Crystal & Space group & Case & Method & Remark & Result \\
\hline
2H-WS2 & P63/mmc & tantalum-on-tungsten substitution & HSE & - & total magnetic moment in charge state -1 0 μ_B \\
GaN & - & arsenic-on-nitrogen substitution complexed with a carbon-on-gallium substitution & HSE & As_N–C_Ga can rearrange into a lower defect & total magnetic moment in charge state +3 0 μ_B \\